formula	space group	system	functional	remark	E_surf [J/m^2]
MoNbCuS4 (101) surface	Pmm2, No. 25	alternate slab termination	r2SCAN	may be polar	1.37
CsHf2N3	P63/mmc	(0001) surface, another cut	r²SCAN+rVV10	may be polar	2.02
RbPt2Ge2	I4/mmm	(001) surface, another cut	r2SCAN	-	0.49
LiCa	Pm-3m	(100) surface	r²SCAN+rVV10	-	0.55
Ru2LuGe2 (001) surface	I4/mmm, No. 139	-	r²SCAN+rVV10	-	1.49
Pt3NaP (212) surface	P4/nmm, No. 129	-	r2SCAN	-	1.32
Au8Mg (001) surface	C2/m, No. 12	alternate slab termination	r2SCAN	-	0.80
Rh3ScC (210) surface	Pm-3m, No. 221	-	r2SCAN	-	2.15
PtMg2 (111) surface	Fddd, No. 70	-	r2SCAN	-	1.19
Al2ScN3 (010) surface	Cmc21, No. 36	-	r2SCAN	-	2.03
YSiCl5 (010) surface	C2/m, No. 12	-	r²SCAN+D4	-	0.13
PbPt5P (001) surface	P4/mmm, No. 123	-	r2SCAN	-	0.99